Simulation summary

At the r2SCAN+rVV10 level, SrSnSe2 [P21/m] shows an average volume per atom of 29.2 Å³ per atom. According to r2SCAN, V2RhAl2 [I4/mmm] has an average volume per atom of 13.7 Å³ per atom. At the r2SCAN level, RuRhAl2 [Fm-3m] shows a 300 K resistivity of 8-nm-wide square nanowires calculated with the r²SCAN functional of 12.7 μΩ·cm. According to r2SCAN, Ga2GeO5 [C2/c] has a density ρ of 6.24 g cm⁻³, an energy above the convex hull of competing phases of 28 meV/atom and an E_coh of 4.93 eV per atom. Experiment gives Ga2GeO5 (Pnnm) a density of 4.98 g/cm³.